{"formula": "monoclinic InTa3O8", "sg": "Cm", "xc": "HSE06", "net magnetic moment μ [Bohr magnetons per atom]": 0.00}
{"formula": "cubic DyTm3Hg4", "sg": "Im-3m", "xc": "r2SCAN", "remark": "4f moments left out", "net magnetic moment μ [Bohr magnetons per atom]": 0.00}
{"formula": "CaAg2", "sg": "Imma", "xc": "PBEsol", "net magnetic moment μ [Bohr magnetons per atom]": 0.00}
{"formula": "rhombohedral LiAsO3", "sg": "R3c", "xc": "r2SCAN", "net magnetic moment μ [Bohr magnetons per atom]": 0.00}
{"formula": "cubic Li3CaHf12N16", "sg": "Im-3m", "xc": "r2SCAN", "net magnetic moment μ [Bohr magnetons per atom]": 0.00}
{"formula": "HfTi3P4", "sg": "P3m1", "xc": "r2SCAN", "net magnetic moment μ [Bohr magnetons per atom]": 0.00}
{"formula": "hexagonal MoNiP2", "sg": "P63/mmc", "xc": "r2SCAN", "net magnetic moment μ [Bohr magnetons per atom]": 0.00}
{"formula": "hexagonal BiTa7O19", "sg": "P-6c2", "xc": "r2SCAN", "net magnetic moment μ [Bohr magnetons per atom]": 0.00}
{"formula": "rhombohedral LiZr2Rh2CuPbSn", "sg": "R3m", "xc": "r2SCAN+rVV10", "net magnetic moment μ [Bohr magnetons per atom]": 0.00}
{"formula": "cubic CoRu3Ga4", "sg": "Im-3m", "xc": "r2SCAN", "net magnetic moment μ [Bohr magnetons per atom]": 0.00}
{"formula": "cubic Y3Al3Cr2O12", "sg": "Ia-3d", "xc": "r2SCAN+U", "remark": "the magnetic order is undecided", "net magnetic moment μ [Bohr magnetons per atom]": 0.30}
{"formula": "2H-CuGaO2", "xc": "r2SCAN", "net magnetic moment μ [Bohr magnetons per atom]": 0.00}
{"formula": "alpha-ThSi2-type LaSi2", "sg": "I41/amd", "xc": "r2SCAN", "net magnetic moment μ [Bohr magnetons per atom]": 0.00}
{"formula": "tetragonal Rb3Zn4As4I", "sg": "P4/mmm", "xc": "r2SCAN", "net magnetic moment μ [Bohr magnetons per atom]": 0.00}
{"formula": "monoclinic CuGeSiP3", "sg": "Cm", "xc": "HSE06", "net magnetic moment μ [Bohr magnetons per atom]": 0.00}
{"formula": "rhombohedral Na4C4As", "sg": "R-3m", "xc": "r2SCAN", "remark": "the magnetic order is undecided", "net magnetic moment μ [Bohr magnetons per atom]": 0.05}